First-principles data

1. 1T-VSe$_2$ in P-3m1: rev-vdW-DF2 formation energy -0.71 eV atom⁻¹